* Si (silicon), Cu_Si center, charge -2, spin 1/2, about Cs symmetry, nucleus: Cu with 4 Si at 2.27 to 2.31 Å, part of the defect, 2.31 Å from the atom with the most spin: DD-PBE0 on HSE06 geometries (remark: transition-metal guests' couplings missed their lab check; much of the isotropic part may be the PAW potential's error; the orbital term is left out, and may be large) isotropic hyperfine coupling constant a_iso for ⁶³Cu -27.9 MHz
* anatase titania, Cu_Ti center, charge -1, spin 1, about D2d symmetry, nucleus: Cu with 6 O at 1.96 to 1.99 Å, part of the defect and with the most spin: DD-PBE0 on HSE06 geometries (remark: transition-metal guests' couplings missed their lab check; much of the isotropic part may be the PAW potential's error; the orbital term is left out, and may be large) isotropic hyperfine coupling constant a_iso for ⁶³Cu -241 MHz
* alpha-quartz silicon dioxide (P3221), Cu_i center, charge 0, spin 1/2, about C2 symmetry, nucleus: Cu with 2 O at 2.15 to 2.16 Å and 1 Si at 2.33 Å, part of the defect and with the most spin: r2SCAN on HSE06 geometries (remark: transition-metal guests' couplings missed their lab check; this charge is never the stable one; much of the isotropic part may be the PAW potential's error; the orbital term is left out, and may be large) isotropic hyperfine coupling constant a_iso for ⁶³Cu 4087 MHz
* diamond (carbon), Cu_C center, charge 0, spin 3/2, about Td symmetry, nucleus: Cu with 4 C at 1.79 Å, part of the defect and with the most spin: PBEsol on HSE06 geometries (remark: transition-metal guests' couplings missed their lab check; much of the isotropic part may be the PAW potential's error; the orbital term is left out, and may be large) isotropic hyperfine coupling constant a_iso for ⁶³Cu -72.8 MHz
* alpha-Al2O3 (R-3c), Cu on Al's site, charge -1, spin 1/2, about C1 symmetry, nucleus: Cu with 6 O at 1.92 to 2.16 Å, part of the defect and with the most spin: DD-PBE0 on HSE06 geometries (remark: transition-metal guests' couplings missed their lab check; much of the isotropic part may be the PAW potential's error; the orbital term is left out, and may be large) isotropic hyperfine coupling constant a_iso for ⁶³Cu -250 MHz
* HfZrO4 (Pc), Cu on Hf's site, polar orthorhombic phase, Hf and Zr in alternate (001) planes, charge 0, spin 3/2, about C1 symmetry, nucleus: Cu with 6 O at 1.96 to 2.17 Å, part of the defect and with the most spin: PBEsol on HSE06 geometries (remark: transition-metal guests' couplings missed their lab check; a lower, rearranged state exists; much of the isotropic part may be the PAW potential's error; the orbital term is left out, and may be large) isotropic hyperfine coupling constant a_iso for ⁶³Cu -132 MHz
* 4H-silicon carbide, Cu_Si center, 4H polytype, charge 0, spin 3/2, on the hexagonal site of Si, about C3v symmetry, nucleus: Cu with 4 C at 2.01 to 2.02 Å, part of the defect and with the most spin: HSE06 (remark: transition-metal guests' couplings missed their lab check; much of the isotropic part may be the PAW potential's error; the orbital term is left out, and may be large) isotropic hyperfine coupling constant a_iso for ⁶³Cu -159 MHz
* β-gallium(III) oxide (C2/m), Cu_Ga center, charge -1, spin 1/2, on the Ga site with 6 O at a mean 2.00 Å, about C1 symmetry, nucleus: Cu with 6 O at 1.95 to 2.25 Å, part of the defect and with the most spin: PBEsol on HSE06 geometries (remark: transition-metal guests' couplings missed their lab check; much of the isotropic part may be the PAW potential's error; the orbital term is left out, and may be large) isotropic hyperfine coupling constant a_iso for ⁶³Cu -171 MHz
* monoclinic hafnia, Cu_i center, charge +2, spin 1/2, about Ci symmetry, nucleus: Cu with 4 O at 1.90 to 1.91 Å and 2 Hf at 2.55 Å, part of the defect and with the most spin: r2SCAN on HSE06 geometries (remark: transition-metal guests' couplings missed their lab check; much of the isotropic part may be the PAW potential's error; the orbital term is left out, and may be large) isotropic hyperfine coupling constant a_iso for ⁶³Cu -352 MHz
* wurtzite GaN (P63mc), Cu on Ga's site, charge +1, spin 3/2, about C3v symmetry, nucleus: Cu with 4 N at 1.96 Å, part of the defect and with the most spin: PBEsol on HSE06 geometries (remark: transition-metal guests' couplings missed their lab check; much of the isotropic part may be the PAW potential's error; the orbital term is left out, and may be large) isotropic hyperfine coupling constant a_iso for ⁶³Cu -115 MHz
* monoclinic zirconium dioxide, Cu_Zr center, charge 0, spin 1/2, about C1 symmetry, nucleus: Cu with 4 O at 1.81 to 1.89 Å, part of the defect, 3.07 Å from the atom with the most spin: PBEsol on HSE06 geometries (remark: transition-metal guests' couplings missed their lab check) isotropic hyperfine coupling constant a_iso for ⁶³Cu -0.32 MHz, b(⁶³Cu) in A∥ = a + 2b 2.25 MHz
* sinoite (disilicon dinitride oxide), Cu_Si center, charge -1, spin 1, about C1 symmetry, nucleus: Cu with 1 O at 1.82 Å and 3 N at 1.87 to 1.91 Å, part of the defect and with the most spin: PBEsol on HSE06 geometries (remark: transition-metal guests' couplings missed their lab check; much of the isotropic part may be the PAW potential's error; the orbital term is left out, and may be large) isotropic hyperfine coupling constant a_iso for ⁶³Cu -118 MHz